Computed values

Formula & Space group & Case & measured & Functional & Remark & Result \\
\hline
Co2NiPt3Cu8 & #5 & - & - & MACE-MPA-0 (machine-learned potential) & - & highest zone-centre vibration of the computed cell 227.0 cm⁻¹; energy of mixing from CoPt2Cu4 and CoNi2Cu4 in the Immm structure 2.119 meV/atom \\
Ti6SnSb2 & #189 & (10-10) face, 18.6-Å-thick slab & - & HISS & - & density of states within about 0.2 eV of the Fermi level 0.444 states/eV per atom \\
cubic BaZrO3 & Pm-3m & Gd substituting for Ba, 25% Gd & undoped BaZrO3 (cubic perovskite, Pm-3m): band gap = 5.3 eV & GGA-PBEsol & - & calculated widest gap near the Fermi level 3.279 eV; calculated gap between filled and empty levels 0.000 eV \\
Cu12Ga3Ge & #42 & - & - & GGA-PBEsol & - & density of states within about 0.4 eV of the Fermi level 0.300 states/eV per atom \\
Sc2IrO6 & #136 & (001) face, 4.7-Å-thick slab & - & HSE06 & - & work function 3.78 eV \\
Ru4Al3B2 & #123 & gallium-on-aluminum substitution (next to 2 Al, 4 B and 8 Ru), 1/12 substitution & - & r²SCAN & - & lattice constant a 8.487 Å; lattice constant c 2.928 Å; mean distance from the doped site to its 14 nearest neighbours 2.588 Å; change in volume per atom 0.066 % \\
Y7Au2Te2 & #44 & neutral tellurium vacancy (8-fold site), cell size N_atoms = 33 & - & HSE06 & - & density of states within about 0.4 eV of the Fermi level 0.715 states/eV per atom \\
L12 PdCu3 & Pm-3m & Sc substituting for Pd, 1 in 8 & - & HSE06 & - & density of states within about 0.4 eV of the Fermi level 0.250 states/eV per atom \\
Co2Al3 & #139 & - & - & PET-OMat-S (machine-learned potential) & - & formation energy -0.49 eV/atom \\
Zr3CN2 & #187 & oxygen-on-nitrogen substitution (site 1 of 2), 1/12 substitution & - & BEEF-vdW & doubtful: it includes the strain energy of another functional's geometry & substitution energy -2.08 eV \\
Zr2MoN3 & #12 & (100) face, 5.7-Å-thick slab & - & MACE-MPA-0 (machine-learned potential) & - & surface energy 1.78 J/m2 \\
dugganite-type Pb3Mn3P2TeO14 & - & germanium-on-phosphorus substitution, 1/4 substitution & - & PBEsol+DMFT & not the ground state & largest lasting moment of a d shell in the paramagnet 4.843 μB; largest instantaneous moment of a d shell 4.859 μB \\